First-principles data

Within HSE, Ca1 H6 Mg2 (P4/mmm, #123) is found to have a theoretical lowest direct band-gap energy E_dir of 3.437 eV.
Within GGA-PBEsol, As1 Au1 Bi1 (P3m1, #156) (remark: without LO-TO splitting) is found to have a highest phonon wavenumber at q = 0 (without LO–TO splitting) of 151 cm⁻¹.